Formula & Space group & System & Theory & Remark & Result \\
\hline
BaGa₄ & I4/mmm & - & DFT (PBEsol) & - & density of states N(E) averaged over approximately E_F ± 0.2 eV 0.269 states/eV per atom; Drude ħω_p (rms average over x, y and z) 4.823 eV; free-carrier plasma energy in the ab plane 5.249 eV; unscreened plasma frequency along c 3.832 eV; direction-averaged resistivity scaling figure of merit (ρ_0λ) 18.15 10⁻¹⁶ Ω m²; (ρλ)_ab 15.53 10⁻¹⁶ Ω m² \\
HfNb2TaC4 & Pmm2 & - & OFR2 & - & volume 11.4 Å^3/atom \\
InAl₃Sb₄ & Pmm2 & uniaxial strain ∥ [100]: -0.8% & DFT (PBEsol) & doubtful & static relative permittivity 14.5 \\
Ge4CuSSe4 & R3m & - & rVV10 & doubtful: it includes the strain energy of another functional's geometry & heat of formation -0.21 eV atom⁻¹ \\